Calculations on Cd on Sb's site in BiSbTe3 (P2/m) (an ordered alloy, with the pure elements as reservoirs) with r2SCAN+rVV10 with HSE06 band edges (remark: an unsure finite-size correction; not checked against measurements) yield a formation energy with the Fermi level at midgap of -0.58 eV and a most stable charge state with the Fermi level at midgap of -1 e. With ωB97M-V/SMD//B3LYP-D4 with 12 explicit outer waters, we obtain for aqueous [Bi(NO3)2(H2O)4]⁺ (dodecahedral, singlet, ligand bound by 4 O; ligand, in any protonation state: nitrate) (remark: a structure keeps a stray imaginary mode) a combined IAO charge of all outer-sphere H2O molecules of 0.50 e.